Calculated properties

When Ho4Rh7Ge6 [Im-3m] is calculated with r²SCAN, the critical temperature Tc (Coulomb pseudopotential μ* = 0.10, 4f moments excluded) is 0.36 K and the critical temperature Tc (Coulomb pseudopotential μ* = 0.16, 4f moments excluded) is 0.00 K. We ran r²SCAN on TbOsGa3 [Pm-3m] and found that its critical temperature Tc (Coulomb pseudopotential μ* = 0.10, 4f moments excluded) is 1.9 K and its critical temperature Tc (Coulomb pseudopotential μ* = 0.16, 4f moments excluded) is 0.61 K.